Simulation summary

With DFT-r2SCAN, we obtain for Se substituting for P (site 1 of 5) in Al3B5P5As3 (space group P3m1) (1 in 15) a theoretical energy of the lowest unoccupied state relative to the highest occupied state of 0.000 eV.
With ωB97X, we obtain for Sb incorporated on the Te sublattice in Rb<sub>2</sub>Cu<sub>2</sub>HfTe<sub>4</sub> (space group C222) (1 in 16) a theoretical energy of the lowest unoccupied state relative to the highest occupied state of 5.045 eV, a total magnetic moment per cell of 1 Bohr magnetons and a maximum site-projected spin moment of 0.406 Bohr magnetons.
Calculations on Br incorporated on the S sublattice (site 1 of 3) in wurtzite-stannite CZTS (1 in 16) with HISS yield a theoretical energy of the lowest unoccupied state relative to the highest occupied state of 0.823 eV, a total magnetic moment per cell of 1 Bohr magnetons and a maximum site-projected spin moment of 0.187 Bohr magnetons.
With optB86b-vdW, we obtain for Te incorporated on the Sb sublattice (site 2 of 2) in ordered Ga<sub>0.5</sub>Al<sub>0.5</sub>As<sub>0.75</sub>Sb<sub>0.25</sub> (space group Cm) (1 in 6) a theoretical energy of the lowest unoccupied state relative to the highest occupied state of 0.000 eV.
With DFT-HSE06, we obtain for Ti incorporated on the Cr sublattice in MgMnCr<sub>4</sub>Se<sub>8</sub> (space group I-4m2) (1 in 8) a theoretical energy of the lowest unoccupied state relative to the highest occupied state of 1.259 eV, a total magnetic moment per cell of 32 Bohr magnetons and a maximum site-projected spin moment of 4.513 Bohr magnetons.
With DD-RSH-CAM, we obtain for Se substituting for Cl (2-fold site) in H4CdCN2OCl2 (space group P-1) (1 in 8) a theoretical energy of the lowest unoccupied state relative to the highest occupied state of 3.359 eV, a total magnetic moment per cell of 1 Bohr magnetons and a maximum site-projected spin moment of 0.544 Bohr magnetons.
Calculations on Pb substituting for Sb (next to 6 Te) in GeSb4STe6 (space group P-3m1) (1 in 12) with r2SCAN+rVV10 yield a theoretical energy of the lowest unoccupied state relative to the highest occupied state of 0.000 eV and a theoretical largest eigenvalue gap in the neighborhood of the Fermi level of 0.204 eV.
With PBEsol+D3(BJ), we obtain for pyrite-type lead dioxide a theoretical energy of the lowest unoccupied state relative to the highest occupied state of 0.000 eV.